Computed values

(110) Mn<sub>2</sub>CoZn surface (F-43m), 4.0 Å film
functional: HSE06 hybrid DFT
maximum local spin moment: 4.258 Bohr magnetons

BaPbHfZrO<sub>6</sub> (Cm)
functional: DFT-LDA
remark: doubtful: the cell and its end members may not have kept one structure
energy of mixing ΔE<sub>mix</sub> (reference states: BaPbHf<sub>2</sub>O<sub>6</sub> and BaPbZr<sub>2</sub>O<sub>6</sub>, both in space group Imm2): 0.535 meV atom⁻¹